Computed values

Within RPBE at r2SCAN's lattice, Si on Ga's site in zinc-blende GaP [F-43m] (charge +1, Td symmetry) is found to have an average Si–P bond length (4 bonds of the defect Si, 64-site supercell, single k-point) of 2.282 Å.